Calculated properties

tetragonal PdMo4V5 (space group P4/mmm) was studied in r2SCAN, where its interband imaginary permittivity ε″ at 3 eV equals 23 and its interband imaginary permittivity ε″ at 5 eV equals 14.
HoCr2Si2 (space group I4/mmm) was studied in r2SCAN, where its interband imaginary permittivity ε″ at 3 eV equals 18 and its interband imaginary permittivity ε″ at 5 eV equals 7.3.